PdPt (P4/mmm, #123), on the lattice of PdNi by DFT (PBEsol) → elastic constant C13 497.7 GPa, elastic constant C33 638.9 GPa, elastic constant C44 231.9 GPa, Poisson's ratio (Hill average) 0.379, longitudinal speed of sound in a polycrystal 6.033 km/s, transverse speed of sound in a polycrystal 2.662 km/s
YSi$_{2}$TaO$_{8}$ (I$\bar{4}$m2, #119) by DFT-LDA → elastic constant C13 145.6 GPa, elastic constant C33 508.2 GPa, elastic constant C44 98.31 GPa, Poisson's ratio (Hill average) 0.306, longitudinal speed of sound in a polycrystal 7.959 km/s, transverse speed of sound in a polycrystal 4.207 km/s
NbTaSi$_{2}$ (P4/mmm, #123) by DFT (PBEsol) → elastic constant C13 48.48 GPa, elastic constant C33 402.7 GPa, elastic constant C44 29.06 GPa, Poisson's ratio (Hill average) 0.326, longitudinal speed of sound in a polycrystal 5.552 km/s, transverse speed of sound in a polycrystal 2.822 km/s
ScAl$_{5}$N$_{6}$ (P3m1, #156) by DFT (PBEsol) → elastic constant C13 114.5 GPa, elastic constant C33 314.2 GPa, elastic constant C44 65.89 GPa, Poisson's ratio (Hill average) 0.299, longitudinal speed of sound in a polycrystal 9.610 km/s, transverse speed of sound in a polycrystal 5.146 km/s